DFT results

| Crystal | Space group | Case | Theory | Result |
|---|---|---|---|---|
| MoBr6 | R-3 | at 8 GPa | PBEsol+DMFT | largest persistent d-electron local moment in the paramagnet 0.106 μ_B; max. instantaneous d moment 1.779 μ_B; quasi-particle mass in units of the bare band mass 1.080 |
| MgNi$_2$Sb | Immm, orthorhombic | - | PBEsol+DMFT | largest persistent d-electron local moment in the paramagnet 0.036 μ_B; max. instantaneous d moment 0.864 μ_B; quasi-particle mass in units of the bare band mass 1.204 |
| Mn$_2$CoGa | F-43m, cubic | - | PBEsol+DMFT | largest persistent d-electron local moment in the paramagnet 3.249 μ_B; max. instantaneous d moment 3.481 μ_B |
| half-Heusler ZrRhBi | - | +1% isotropic strain within the (001) plane | PBEsol+DMFT | largest persistent d-electron local moment in the paramagnet 0.000 μ_B; max. instantaneous d moment 1.163 μ_B |
| orthorhombic RuB$_2$ | - | [001], [100] shear strain component = +0.75% | PBEsol+DMFT | largest persistent d-electron local moment in the paramagnet 0.043 μ_B; max. instantaneous d moment 1.503 μ_B; quasi-particle mass in units of the bare band mass 1.073 |
| Co$_7$Al | Fm-3m, cubic | -0.75% strain applied along the [001] axis | PBEsol+DMFT | largest persistent d-electron local moment in the paramagnet 0.743 μ_B; max. instantaneous d moment 1.649 μ_B; quasi-particle mass in units of the bare band mass 2.088 |
| HfTi2Mg | P4/mmm | - | PBEsol+DMFT | largest persistent d-electron local moment in the paramagnet 0.259 μ_B; max. instantaneous d moment 1.718 μ_B; quasi-particle mass in units of the bare band mass 1.208 |
| Ti$_4$IrAg | P4/mmm, tetragonal | pressure: 8 GPa | PBEsol+DMFT | largest persistent d-electron local moment in the paramagnet 0.067 μ_B; max. instantaneous d moment 1.673 μ_B; quasi-particle mass in units of the bare band mass 1.128 |
| Fe$_2$PtPd | P4/mmm, tetragonal | +0.8% isotropic strain within the (001) plane | PBEsol+DMFT | largest persistent d-electron local moment in the paramagnet 2.761 μ_B; max. instantaneous d moment 2.925 μ_B |
| BaV$_2$P$_2$ | I4/mmm, tetragonal | - | PBEsol+DMFT | largest persistent d-electron local moment in the paramagnet 0.452 μ_B; max. instantaneous d moment 1.911 μ_B; quasi-particle mass in units of the bare band mass 1.517 |
| NbPdGe | I4mm, tetragonal | - | PBEsol+DMFT | largest persistent d-electron local moment in the paramagnet 0.147 μ_B; max. instantaneous d moment 1.747 μ_B; quasi-particle mass in units of the bare band mass 1.103 |
| Cu$_2$InSbO$_6$ | R3, rhombohedral | - | PBEsol+DMFT | largest persistent d-electron local moment in the paramagnet 0.934 μ_B; max. instantaneous d moment 0.971 μ_B |